According to LAK, tetragonal Nb2Ti2CN3 (space group I4/mmm, #139) has a DOS near EF (about ±0.4 eV) of 0.413 states/eV per atom.